First-principles data

amorphous InGaZnO₄, Zn atom (with a share of the trapped electrons; neighbours O at 1.94, 1.96 and 2.09 Å; nearest metal In at 2.66 Å; 1.96 Å from the defect) at an O vacancy (charge 0; the missing O was bonded to 1 In, 2 Ga and 1 Zn; nearest metals In at 1.6 Å, Zn at 2.0 Å, Ga at 2.3 Å, Ga at 2.5 Å and Ga at 2.8 Å) / r2SCAN (remark: a learned potential made the glass) / gain ΔNs in sphere-integrated s-state occupation, referenced to the same atom in the defect-free system: 0.06
non-crystalline In–Ga–Zn oxide with [In]:[Ga]:[Zn] = 1:3:2, Ga atom (with a share of the trapped electrons; neighbours O at 1.84, 1.89 and 1.91 Å; nearest metal In at 2.70 Å; 1.37 Å from the defect) at an O vacancy holding one H (charge -1; as H on metal; the missing O was bonded to 3 Ga; nearest metals Ga at 1.4 Å, In at 2.1 Å, Zn at 2.4 Å, Ga at 3.3 Å and Ga at 3.4 Å) / r2SCAN (remark: a learned potential made the glass; metals trap two of the electrons, and in HSE06 such forms are almost never as stable as charge +1) / gain ΔNs in sphere-integrated s-state occupation, referenced to the same atom in the defect-free system: 0.08
non-crystalline In–Ga–Zn oxide with [In]:[Ga]:[Zn] = 5:1:3, In atom (with a share of the trapped electrons; neighbours O at 2.26, 2.32, 2.47 and 2.51 Å; nearest metal Ga at 3.12 Å; 3.08 Å from the defect) at interstitial H (charge -1; as a hydroxyl; nearest metals Zn at 2.4 Å, In at 2.5 Å, In at 2.6 Å, In at 2.9 Å and In at 3.1 Å) / r2SCAN (remark: a learned potential made the glass; it may ionize in a larger cell; metals trap two of the electrons, and in HSE06 such forms are almost never as stable as charge +1; includes a lasting rearrangement of the glass) / gain ΔNs in sphere-integrated s-state occupation, referenced to the same atom in the defect-free system: 0.26